Calculated properties

Calculations on HfTi2CN (Imm2) with r2SCAN+SOC yield a density of states within about 0.4 eV of the Fermi level of 0.394 states/eV per atom and an energy of mixing from HfTi2N2 and HfTi2C2 in the Immm structure of -27.15 meV/atom. Calculations on SrCu2O3 (Pmmn) (ε_[001] = -0.5%, uniaxial) with DFT (PBEsol) yield a density of states within about 0.4 eV of the Fermi level of 0.302 states/eV per atom, an energy relative to the unstrained cell of 0.111 meV/atom and a uniaxial stress, positive in tension of -0.497 GPa.